When Si1 Sn1 in I-4m2, tetragonal (under 3 GPa) is calculated with PET-OMat-S (machine-learned potential), the cell volume per atom is 21.1 A^3/atom.